Simulation summary

Within DFT (LDA), LaAg$_{2}$Al$_{2}$ (I4/mmm, #139) (biaxially strained by +1.5% in the (110) plane) is found to have a density of states within about 0.2 eV of the Fermi level of 0.673 states/eV per atom, an energy relative to the unstrained cell of 3.220 meV/atom and a mean in-plane stress, positive in tension of 1.691 GPa. Within hybrid DFT (HSE06), Ba$_{2}$FeLi (R3m, #160) (remark: not the ground state; doubtful: the run may have ended in a false, metastable or unconverged electronic or spin state) is found to have a density of states within about 0.2 eV of the Fermi level of 0.713 states/eV per atom and a spin polarisation near the Fermi level of -12.13 %. Within hybrid DFT (HSE06), Hf$_{2}$Ti$_{2}$CN (Cmmm, #65) is found to have a density of states within about 0.2 eV of the Fermi level of 0.369 states/eV per atom. Ta2W5 (R-3m) was studied in DFT-PBEsol, where its density of states within about 0.2 eV of the Fermi level equals 0.372 states/eV per atom, its shear modulus (Hill average) equals 128.7 GPa, its Young's modulus (Hill average) equals 336.2 GPa, its elastic constant C11 equals 459.2 GPa, its elastic constant C12 equals 201.8 GPa and its elastic constant C13 equals 210.7 GPa. Pt$_{2}$CuAl$_{6}$ (P-3m1, #164) was studied in rVV10, where its density of states within about 0.2 eV of the Fermi level equals 0.346 states/eV per atom. BaPdAgIn (R3m, #160) was studied in r2SCAN-L, where its density of states within about 0.2 eV of the Fermi level equals 0.573 states/eV per atom and its mean Fermi velocity equals 5.582 10⁵ m/s. W3Cr5 (P4/mmm) (on the lattice of V3Cr5) was studied in hybrid DFT (HSE06), where its density of states within about 0.2 eV of the Fermi level equals 0.430 states/eV per atom. Within DFT-PBEsol, CoAg$_{7}$ (I4/mmm, #139) (remark: not the ground state) is found to have a density of states within about 0.2 eV of the Fermi level of 0.561 states/eV per atom, a spin polarisation near the Fermi level of -49.58 %, a shear modulus (Hill average) of 39.65 GPa, a Young's modulus (Hill average) of 107.5 GPa, an elastic constant C11 of 155.7 GPa and an elastic constant C12 of 103.2 GPa. Within hybrid DFT (HSE06), Mn$_{2}$PtGe (P4/mmm, #123) is found to have a density of states within about 0.2 eV of the Fermi level of 0.312 states/eV per atom, a spin polarisation near the Fermi level of -4.92 % and a largest spin moment on one atom of 4.332 μB. Na$_{2}$NiO$_{2}$ (R-3m, #166) was studied in DFT (r2SCAN), where its density of states within about 0.2 eV of the Fermi level equals 0.436 states/eV per atom, its spin polarisation near the Fermi level equals 75.89 % and its largest spin moment on one atom equals 1.368 μB. HfAgZn (P-6m2, #187) was studied in hybrid DFT (HSE06), where its density of states within about 0.2 eV of the Fermi level equals 0.446 states/eV per atom and its mean Fermi velocity equals 5.587 10⁵ m/s. Within DFT (r2SCAN), LaCuAl2Ga (I4mm) (-1.5% biaxial strain in the (001) plane) is found to have a density of states within about 0.2 eV of the Fermi level of 0.267 states/eV per atom, an energy relative to the unstrained cell of 3.543 meV/atom and a mean in-plane stress, positive in tension of -2.018 GPa.